a-TiO2 with a surface OH coverage of 4.1 per nm², full inhibitor layer of trimethoxy(propyl)silane (bound by Si(nPr)(OMe)3 + H* → SiC5H13O2* + CH4O), in-plane cell area 1.46 nm², areal density of 2.0 molecules/nm² / r2SCAN+rVV10 (remark: one patch of a glass that a learned potential made; sensitive to the site) / widest pinhole diameter upon removal of the most weakly adsorbed molecule: 5.1 Å / fraction of surface area covered by the molecules' vdW spheres: 0.84 / diameter of the largest pinhole in the layer: 2.9 Å / mean height of the topmost atoms of the molecules above the surface: 4.0 Å
a-HfO2 with a surface OH coverage of 6.7 per nm², full inhibitor layer of 3-hexyne (bound by hexyne + H* → C6H11*), in-plane cell area 1.19 nm², areal density of 2.5 molecules/nm² / r2SCAN+rVV10 (remark: one patch of a glass that a learned potential made; this layer may not form) / widest pinhole diameter upon removal of the most weakly adsorbed molecule: 4.6 Å / fraction of surface area covered by the molecules' vdW spheres: 0.83 / diameter of the largest pinhole in the layer: 2.2 Å / mean height of the topmost atoms of the molecules above the surface: 3.7 Å
bare Mo(110), full inhibitor layer of methoxytrimethylsilane (bound by SiMe3(OMe) → SiC4H11O* + ½ H2), 1.54 nm² cell, 2.6 molecules per nm² / r2SCAN+rVV10 / widest pinhole diameter upon removal of the most weakly adsorbed molecule: 5.6 Å / fraction of surface area covered by the molecules' vdW spheres: 0.87 / diameter of the largest pinhole in the layer: 1.8 Å / mean height of the topmost atoms of the molecules above the surface: 5.8 Å
clean W(110), full inhibitor layer of hexafluoroacetylacetone (enol) (bound by Hhfac → C5HO2F6* + ½ H2), in-plane cell area 1.48 nm², areal density of 2.0 molecules/nm² / r2SCAN+rVV10 / widest pinhole diameter upon removal of the most weakly adsorbed molecule: 5.0 Å / fraction of surface area covered by the molecules' vdW spheres: 0.83 / diameter of the largest pinhole in the layer: 2.6 Å / mean height of the topmost atoms of the molecules above the surface: 4.3 Å
bare Pt(111), full inhibitor layer of butanethiol (bound by BuSH → C4H9S* + ½ H2), 1.67 nm² cell, 5.4 molecules per nm² / r2SCAN+rVV10 / widest pinhole diameter upon removal of the most weakly adsorbed molecule: 1.5 Å / fraction of surface area covered by the molecules' vdW spheres: 0.99 / diameter of the largest pinhole in the layer: 0.5 Å / mean height of the topmost atoms of the molecules above the surface: 7.5 Å
Si0.5Ge0.5(100)-2×1 surface with one hydrogen atom bonded to each end of every dimer, full inhibitor layer of aniline (bound by aniline → C6H6N* + H*, opening a bond of the surface), in-plane cell area 1.22 nm², areal density of 3.3 molecules/nm² / r2SCAN+rVV10 (remark: this layer may not form) / widest pinhole diameter upon removal of the most weakly adsorbed molecule: 3.7 Å / fraction of surface area covered by the molecules' vdW spheres: 0.94 / diameter of the largest pinhole in the layer: 1.1 Å / mean height of the topmost atoms of the molecules above the surface: 5.2 Å
amorphous WO3 with an OH density of 4.1 nm⁻², as a model of native W oxide, full inhibitor layer of pyridine (bound by pyridine + H* → C5H6N*), in-plane cell area 1.46 nm², areal density of 1.4 molecules/nm² / r2SCAN+rVV10 (remark: one more molecule would fit; one patch of a glass that a learned potential made; this layer may not form) / widest pinhole diameter upon removal of the most weakly adsorbed molecule: 8.2 Å / fraction of surface area covered by the molecules' vdW spheres: 0.38 / diameter of the largest pinhole in the layer: 6.6 Å / mean height of the topmost atoms of the molecules above the surface: 3.0 Å
a-Ta2O5 with a surface OH coverage of 4.7 per nm², full inhibitor layer of aniline (bound by aniline + OH* → C6H6N* + H2O), in-plane cell area 1.27 nm², areal density of 3.9 molecules/nm² / r2SCAN+rVV10 (remark: one patch of a glass that a learned potential made; the full layer is unfavourable at 200 °C and 100 Pa; the slab has a lower form) / widest pinhole diameter upon removal of the most weakly adsorbed molecule: 3.0 Å / fraction of surface area covered by the molecules' vdW spheres: 0.93 / diameter of the largest pinhole in the layer: 1.3 Å / mean height of the topmost atoms of the molecules above the surface: 3.8 Å
a-Al2O3 with a surface OH coverage of 7.2 per nm², full inhibitor layer of chlorotrimethylsilane (bound by SiMe3Cl + H* → SiC3H9* + HCl), in-plane cell area 1.11 nm², areal density of 2.7 molecules/nm² / r2SCAN+rVV10 (remark: one patch of a glass that a learned potential made; the slab has a lower form) / widest pinhole diameter upon removal of the most weakly adsorbed molecule: 4.8 Å / fraction of surface area covered by the molecules' vdW spheres: 0.76 / diameter of the largest pinhole in the layer: 3.3 Å / mean height of the topmost atoms of the molecules above the surface: 3.6 Å
clean C54-TiSi2(001) surface, full inhibitor layer of trimethoxy(propyl)silane (bound by Si(nPr)(OMe)3 → SiC5H13O2* + CH3O*), in-plane cell area 1.57 nm², areal density of 1.3 molecules/nm² / r2SCAN+rVV10 (remark: sensitive to the site; the slab has a lower form) / widest pinhole diameter upon removal of the most weakly adsorbed molecule: 8.4 Å / fraction of surface area covered by the molecules' vdW spheres: 0.78 / diameter of the largest pinhole in the layer: 1.9 Å / mean height of the topmost atoms of the molecules above the surface: 4.7 Å
clean Cu(111), full inhibitor layer of 1,2-ethanedithiol (bound by ethanedithiol → C2H5S2* + ½ H2), in-plane cell area 1.48 nm², areal density of 6.1 molecules/nm² / r2SCAN+rVV10 / widest pinhole diameter upon removal of the most weakly adsorbed molecule: 2.8 Å / fraction of surface area covered by the molecules' vdW spheres: 0.98 / diameter of the largest pinhole in the layer: 0.4 Å / mean height of the topmost atoms of the molecules above the surface: 6.1 Å
clean Ru(0001), full inhibitor layer of iodoethane (bound by EtI → C2H4* + I* + ½ H2), in-plane cell area 1.57 nm², areal density of 2.5 molecules/nm² / r2SCAN+rVV10 (remark: the first product reacted further) / widest pinhole diameter upon removal of the most weakly adsorbed molecule: 5.2 Å / fraction of surface area covered by the molecules' vdW spheres: 0.78 / diameter of the largest pinhole in the layer: 2.9 Å / mean height of the topmost atoms of the molecules above the surface: 2.7 Å
bare TiN(100), full inhibitor layer of 1-octanethiol (bound by OctSH → C8H17S* + ½ H2), 1.78 nm² cell, 5.6 molecules per nm² / r2SCAN+rVV10 (remark: the layer may not be full) / widest pinhole diameter upon removal of the most weakly adsorbed molecule: 0.5 Å / fraction of surface area covered by the molecules' vdW spheres: 1 / diameter of the largest pinhole in the layer: 0.0 Å / mean height of the topmost atoms of the molecules above the surface: 12.3 Å
a-Si3N4 with 4.3 NH2/nm² and 4.3 NH/nm², full inhibitor layer of acetylacetone (enol) (bound by Hacac + NH2* → C5H7O2* + NH3), in-plane cell area 1.16 nm², areal density of 3.4 molecules/nm² / r2SCAN+rVV10 (remark: one patch of a glass that a learned potential made; the slab has a lower form; this layer may not form) / widest pinhole diameter upon removal of the most weakly adsorbed molecule: 3.9 Å / fraction of surface area covered by the molecules' vdW spheres: 0.93 / diameter of the largest pinhole in the layer: 1.2 Å / mean height of the topmost atoms of the molecules above the surface: 4.0 Å
clean Co(0001), full inhibitor layer of aniline (bound by aniline → C6H6N* + ½ H2), in-plane cell area 1.47 nm², areal density of 2.0 molecules/nm² / r2SCAN+rVV10 / widest pinhole diameter upon removal of the most weakly adsorbed molecule: 7.0 Å / fraction of surface area covered by the molecules' vdW spheres: 0.78 / diameter of the largest pinhole in the layer: 2.1 Å / mean height of the topmost atoms of the molecules above the surface: 2.6 Å
amorphous MoO3 slab with a surface OH density of 4.1 per nm², modeling the native oxide on molybdenum, full inhibitor layer of aniline (bound by aniline + OH* → C6H6N* + H2O), in-plane cell area 1.46 nm², areal density of 2.7 molecules/nm² / r2SCAN+rVV10 (remark: one patch of a glass that a learned potential made; this layer may not form) / widest pinhole diameter upon removal of the most weakly adsorbed molecule: 5.6 Å / fraction of surface area covered by the molecules' vdW spheres: 0.70 / diameter of the largest pinhole in the layer: 3.8 Å / mean height of the topmost atoms of the molecules above the surface: 3.8 Å